formula; space group; theory; remark; surface energy [J/m²]
As1 Hg1 Na1 O4 (010); Cmcm, no. 63; r2SCAN; may be polar; 1.17
Ca1 Cd8 Mg7 Se12 Te4 (210); P1, no. 1; r2SCAN; -; 0.40